Q: What does r2SCAN on HSE06 geometries give for interstitial Ta in β-Si3N4 [P63/m] (charge 0, spin 1/2, about S6 symmetry, nucleus: N with 3 Si at 1.75 to 1.76 Å and 1 Ta at 2.44 Å, 2.44 Å from the atom with the most spin, mean of 6 alike)?
A: The quadrupole coupling eQVzz/h of ¹⁴N is -1.33 MHz and the net spin on the atom (in its Voronoi cell) is 0.012 electrons.

Q: What does r2SCAN on HSE06 geometries give for a gallium vacancy defect next to an oxygen dopant on a nitrogen site in wurtzite gallium nitride (charge -1, spin 1/2, about C1 symmetry, nucleus: N with 4 Ga at 1.95 to 1.96 Å, 2.98 Å from the atom with the most spin)?
A: The quadrupole coupling eQVzz/h of ¹⁴N is 0.09 MHz and the net spin on the atom (in its Voronoi cell) is 0.040 electrons.

Task: estimate the r2SCAN on HSE06 geometries result for N on Al's site in wurtzite AlN [P63mc] (charge -3, spin 1/2, about C1 symmetry, nucleus: N with 4 Al at 1.80 to 2.10 Å, 2.83 Å from the atom with the most spin).
Answer: quadrupole coupling eQVzz/h of ¹⁴N -0.54 MHz and net spin on the atom (in its Voronoi cell) 0.021 electrons